Calculated properties

## free-standing ($\bar{1}$01) slab of monoclinic (P21/c) ZrO$_{2}$ with 8 cation layers, surface excess of 3 O per 35 Å² on each side, as peroxo species
r²SCAN+rVV10 results
remark: not checked against measurements
surface stress along the cell's 5.23 Å edge (positive if tensile): -0.64 N/m
surface stress perpendicular to the cell's 5.23 Å edge (positive if tensile): 1.51 N/m
magnitude of the shear surface stress along the cell's 5.23 Å edge: 0.01 N/m